Computed values

## WN (I4/mmm)
LDA results
DOS near EF (about ±0.2 eV): 0.398 states/eV per atom

## VTaC₂ (R-3m, No. 166)
revPBE results
DOS near EF (about ±0.2 eV): 0.415 states/eV per atom
Fermi velocity averaged over the Fermi surface: 4.828 10⁵ m/s

## In₃AlN₂Sb₂ (Cmm2, No. 35)
rev-vdW-DF2 results
DOS near EF (about ±0.2 eV): 0.280 states/eV per atom

## WAs₂ (C2/m, No. 12), +3% uniaxial strain along [100]
PBE results
DOS near EF (about ±0.2 eV): 0.459 states/eV per atom
energy relative to the unstrained structure: 11.25 meV atom⁻¹
tension-positive uniaxial stress: 6.453 GPa